Compound; Space group; Functional; Result
Pd6Sr2GeSb; C2/m; r2SCAN meta-GGA; "absorption cross section per unit volume of a small sphere in water from 400 to 700 nm 19 μm²/μm³; absorption cross section per unit volume of a small sphere in water from 700 to 1350 nm 7.5 μm²/μm³"
GaBaH4I; C2/m; r2SCAN meta-GGA; formation enthalpy -0.62 eV/atom
Co2RhIr3; R-3m; r2SCAN meta-GGA; "minimum cobalt–iridium bond distance d_min 2.58 angstrom; minimum cobalt–rhodium bond distance d_min 2.58 angstrom"
AgZr2La; P4mm; r2SCAN meta-GGA; "minimum zirconium–silver bond distance d_min 2.97 angstrom; shortest Zr–Zr bond length 3.12 angstrom; shortest La–La bond length 3.33 angstrom"
SnAlO3; P-31m; r²SCAN + SOC; r2SCAN gap with SOC 2.64 eV
CoZn4; I4/mmm; r2SCAN meta-GGA; "imaginary part of the interband dielectric function at 0.5 eV 68; imaginary part of the interband dielectric function at 0.75 eV 50; imaginary part of the interband dielectric function at 1 eV 39; imaginary part of the interband dielectric function at 1.25 eV 41; imaginary part of the interband dielectric function at 1.5 eV 33; imaginary part of the interband dielectric function at 2 eV 23"
PuSrK2F8; I-4m2; r2SCAN meta-GGA; average volume per atom 16.4 Å³ per atom
ZnCu2La2; C2/c; r2SCAN meta-GGA; formation enthalpy -0.20 eV/atom
Zn6PtIrSr2; Fm-3m; r2SCAN meta-GGA; density of states at the Fermi level with spin-orbit coupling 0.19 per eV per atom
Ga2La8Ge; C2/m; r2SCAN meta-GGA; "colour parameter L* 83; CIELAB a* -1; CIELAB yellow-blue coordinate b* 1; CIE 1976 a,b chroma 1"
IrCaP; I41md; r2SCAN meta-GGA; "density of states at the Fermi level with spin-orbit coupling 0.39 per eV per atom; atomization energy per atom with SOC 5.01 eV/atom"
ZnZrPN; R-3m; r2SCAN meta-GGA; "unsigned quadrupole coupling constant (QCC) of N 0.577 MHz; N NQR frequency ν_NQR (highest line) 0.433 MHz"
RhFeF6; R-3; r²SCAN+U; magnetization 0.60 T
ZnTi2ScC; P4/mmm; r2SCAN meta-GGA; "main component V_zz of the EFG tensor at C 0.59 ×10²¹ V/m²; η_Q(C) 0.00"
Ga2Pd2ScAc; P-3m1; r2SCAN meta-GGA; "Ac 6d PDOS per atom integrated over occupied states 2.0; mean energy of the filled actinium 6d states measured from the Fermi level -2.44 eV; Ac 5f PDOS per atom integrated over occupied states 0.4; mean energy of the filled actinium 5f states measured from the Fermi level -2.40 eV; Sc 3d PDOS per atom integrated over occupied states 1.8; mean energy of the filled scandium 3d states measured from the Fermi level -2.10 eV"
Cs2YScTe4; P2/m; r²SCAN+rVV10; "electron density-of-states effective mass 1.2 m₀; effective density of states at the conduction band edge at 300 K 3.3e+19 cm⁻³; E_CB2 − E_CB1 0.01 eV; hole effective mass m_p* 0.50 m₀; m_dh* 1.0 m₀; N_v at 300 K 2.7e+19 cm⁻³"